First-principles data

Formula  Symmetry  Functional  Result
BaNi2Cu  R-3m  r²SCAN  average Bader charge of Ba 1.15 e; average Bader charge of Ni -0.42 e; average Bader charge of Cu -0.32 e
SnSbSe₄  C2/m  r²SCAN+rVV10  average Bader charge of Sn 1.34 e; average Bader charge of Sb 1.11 e; average Bader charge of Se -0.61 e
Ba₂Ag₄AuZn₃  P4̄m2  r²SCAN  average Bader charge of Ba 1.30 e; average Bader charge of Ag -0.48 e; average Bader charge of Au -0.71 e; average Bader charge of Zn 0.01 e
Ba₂Pt₃Ge₅  Ibam  r²SCAN  average Bader charge of Ba 1.27 e; average Bader charge of Pt -1.01 e; average Bader charge of Ge 0.10 e
C₁₁H₁₄BrNO₃S  P1̄  r²SCAN+rVV10  average Bader charge of C 0.11 e; average Bader charge of H 0.08 e; average Bader charge of O -1.33 e; average Bader charge of N -1.46 e; average Bader charge of S 3.17 e; average Bader charge of Br -0.08 e
In₇GaSn₄  C2/m  r²SCAN  average Bader charge of In 0.12 e; average Bader charge of Ga -0.17 e; average Bader charge of Sn -0.16 e
PdPt₂Ga₂  C2/m  r²SCAN  average Bader charge of Pd -0.20 e; average Bader charge of Pt -0.74 e; average Bader charge of Ga 0.84 e
La₃GeSe₂  Immm  r²SCAN+rVV10  average Bader charge of La 1.58 e; average Bader charge of Ge -1.89 e; average Bader charge of Se -1.43 e
ScHfRhPt  F4̄3m  r²SCAN  average Bader charge of Sc 1.63 e; average Bader charge of Hf 1.73 e; average Bader charge of Rh -1.44 e; average Bader charge of Pt -1.92 e
AgPtF6  C2/c  r²SCAN  average Bader charge of Ag 1.28 e; average Bader charge of Pt 2.10 e; average Bader charge of F -0.56 e
AgNiPdO₄  Imma  r²SCAN+U  average Bader charge of Ag 0.83 e; average Bader charge of Ni 1.40 e; average Bader charge of Pd 1.45 e; average Bader charge of O -0.92 e
Ag₃RhF₆  P2₁/c  r²SCAN  average Bader charge of Ag 0.81 e; average Bader charge of Rh 1.63 e; average Bader charge of F -0.68 e
La₂H₂TeSe  P3̄m1  r²SCAN  average Bader charge of La 1.80 e; average Bader charge of H -0.62 e; average Bader charge of Te -1.11 e; average Bader charge of Se -1.24 e
KYP4O12  C2/c  r²SCAN  average Bader charge of K 0.90 e; average Bader charge of Y 2.41 e; average Bader charge of P 3.88 e; average Bader charge of O -1.57 e
Y₅PTe₅  C2/m  r²SCAN+rVV10  average Bader charge of Y 1.77 e; average Bader charge of P -2.07 e; average Bader charge of Te -1.35 e
L21 ScPt₂Sn  -  r²SCAN  average Bader charge of Sc 1.68 e; average Bader charge of Pt -1.20 e; average Bader charge of Sn 0.71 e
Ba₃Ir₄Zn₄  I4̄3m  r²SCAN  average Bader charge of Ba 1.22 e; average Bader charge of Ir -0.97 e; average Bader charge of Zn 0.06 e
K3PaV2O8  C2/m  r²SCAN  average Bader charge of K 0.86 e; average Bader charge of Pa 2.93 e; average Bader charge of V 2.07 e; average Bader charge of O -1.21 e
La5Rh2In  I4/mcm  r²SCAN  average Bader charge of La 1.08 e; average Bader charge of Rh -1.78 e; average Bader charge of In -1.84 e
Sr₂HoMoO₆  P2₁/c  r²SCAN+U  average Bader charge of Sr 1.62 e; average Bader charge of Ho 2.15 e; average Bader charge of Mo 2.67 e; average Bader charge of O -1.34 e
Zr2MnAg  P4/mmm  r²SCAN  average Bader charge of Zr 0.93 e; average Bader charge of Mn -0.79 e; average Bader charge of Ag -1.07 e
C₈H₂₀I₄N₂O₂Pb  C2/c  r²SCAN+rVV10  average Bader charge of N -1.10 e; average Bader charge of H 0.14 e; average Bader charge of Pb 1.01 e; average Bader charge of C 0.38 e; average Bader charge of O -1.12 e; average Bader charge of I -0.62 e
SrAu₄Sn  F4̄3m  r²SCAN  average Bader charge of Sr 1.43 e; average Bader charge of Au -0.39 e; average Bader charge of Sn 0.15 e
BaPr2CuO5  P4/mbm  r²SCAN+U  average Bader charge of Ba 1.55 e; average Bader charge of Pr 2.14 e; average Bader charge of Cu 1.02 e; average Bader charge of O -1.37 e
Sr₃RhSb₂  Pnma  r²SCAN+rVV10  average Bader charge of Sr 1.35 e; average Bader charge of Rh -1.08 e; average Bader charge of Sb -1.48 e
Zr₃Pd₇  C2/m  r²SCAN  average Bader charge of Zr 1.72 e; average Bader charge of Pd -0.74 e
FeNi₂Au  I4/mmm  r²SCAN  average Bader charge of Fe 0.67 e; average Bader charge of Ni 0.03 e; average Bader charge of Au -0.74 e
C₂H₆MnO₆S  Fddd  r²SCAN+U+rVV10  average Bader charge of Mn 1.64 e; average Bader charge of H 0.24 e; average Bader charge of C 0.50 e; average Bader charge of O -1.36 e; average Bader charge of S 4.09 e
C₁₃H₁₃N₅O₆  P1̄  r²SCAN+rVV10  average Bader charge of C 0.32 e; average Bader charge of H 0.20 e; average Bader charge of O -0.67 e; average Bader charge of N -0.56 e
LaFeSi₂  Pnma  r²SCAN  average Bader charge of La 1.43 e; average Bader charge of Fe 0.02 e; average Bader charge of Si -0.72 e
K₄PbCl₆  R3̄c  r²SCAN+rVV10  average Bader charge of K 0.87 e; average Bader charge of Pb 1.25 e; average Bader charge of Cl -0.79 e
Au₂Zn  Immm  r²SCAN  average Bader charge of Au -0.34 e; average Bader charge of Zn 0.68 e